Computed values

| Crystal | Symmetry | Functional | Remark | E_form [eV per atom] |
|---|---|---|---|---|
| α-BaZrP2O8 | - | DFT-LDA | doubtful: it includes the strain energy of another functional's geometry | -3.13 |
| W2Nb2Si3Ge | Pm, no. 6 | r2SCAN meta-GGA | - | -0.13 |
| Ga2CO | P-4m2, no. 115 | RPA@r2SCAN | - | -0.76 |
| In3GaNAs3 | R3m | MACE-MPA-0 (machine-learned potential) | - | 0.03 |
| Zr2PdCu | P4/mmm, no. 123 | AM05 | - | -0.35 |
| Sc4AuCu3 | P4/mmm, no. 123 | HSE06 hybrid DFT | - | -0.43 |
| ScZrP | P4/nmm, no. 129 | DFT (PBEsol) | - | -1.08 |
| AuInI4 | I-4 | r2SCAN+rVV10 | doubtful: it includes the strain energy of another functional's geometry | -0.61 |
| Sn8SSe3Te4 | R-3m | PET-MAD-S 1.6 (machine-learned potential) | - | -0.34 |
| Cd2Hg2ZnS5 | I-4m2 | DFT (PBEsol) | - | -0.49 |
| Mg2Zn3Se5 | R3m, no. 160 | rSCAN | doubtful: it includes the strain energy of another functional's geometry | -1.08 |
| Ag2Al2SeS3 | C2, no. 5 | r2SCAN meta-GGA | - | -0.87 |
| Cs2NaInI4 | P2/m, no. 10 | mBEEF | - | -1.42 |
| MgZr3N | Pm-3m, no. 221 | r2SCAN+SOC | - | -0.81 |
| Ca2Cu2NAs | P-6m2, no. 187 | DFT (PBEsol) | - | -0.41 |
| Sn3S5Te | P3m1, no. 156 | rVV10 | - | -0.39 |